Calculated properties

Ge2Sb4SeTe7 (P1), neutral Se-on-Ge antisite (site 2 of 2), 28-atom cell, from the pure elements by DFT (LDA) (remark: doubtful: it includes the strain energy of another functional's geometry) => formation enthalpy 0.7 eV